First-principles data

We ran r2SCANh on AgHoS2 (space group P4_32_12) and found that its formation energy is -1.6 eV per atom.
We ran DFT (PBEsol) on AlMn3C (space group Pm-3m) and found that its formation energy is -0.2 eV per atom.